When TaFe2 [P63/mmc] is calculated with GGA-PBEsol (remark: doubtful), the density of electronic states g(E) within roughly 0.4 eV on either side of the Fermi level is 1.272 states/eV per atom, the spin polarisation in the vicinity of the Fermi level is -0.13 % and the maximum spin magnetic moment on a single atom is 0.817 μ_B. When Hf2TaGe4Si2 [C222] is calculated with GGA-PBEsol, the density of electronic states g(E) within roughly 0.4 eV on either side of the Fermi level is 0.277 states/eV per atom and the excess enthalpy over a mechanical mixture of C222 Ta3Ge4Si2 and C222 Hf3Ge4Si2 is -12.30 meV atom⁻¹. We ran GGA-PBEsol on NbWMoSi6 [Fmm2] (remark: doubtful: the average over energy may be far from the value at the Fermi level itself, and can even change the other way) and found that its density of electronic states g(E) within roughly 0.4 eV on either side of the Fermi level is 0.259 states/eV per atom. We ran GGA-PBEsol on V substituting for Mn in MnB2 [P6/mmm] (1 in 8) and found that its density of electronic states g(E) within roughly 0.4 eV on either side of the Fermi level is 0.344 states/eV per atom, its spin polarisation in the vicinity of the Fermi level is -21.58 %, its net spin magnetisation per cell is 1.46 μ_B and its maximum spin magnetic moment on a single atom is 2.098 μ_B. We ran GGA-PBEsol on SrHfBiSb5 [P4/mmm] and found that its density of electronic states g(E) within roughly 0.4 eV on either side of the Fermi level is 0.606 states/eV per atom. When RhAl [R-3m] is calculated with SCAN (remark: doubtful), the density of electronic states g(E) within roughly 0.4 eV on either side of the Fermi level is 0.271 states/eV per atom. We ran DFT-LDA on CoAuCuIn [F-43m] and found that its density of electronic states g(E) within roughly 0.4 eV on either side of the Fermi level is 0.759 states/eV per atom. We ran PBE+D3 on Li4Au2GaPb [R3m] and found that its density of electronic states g(E) within roughly 0.4 eV on either side of the Fermi level is 0.269 states/eV per atom.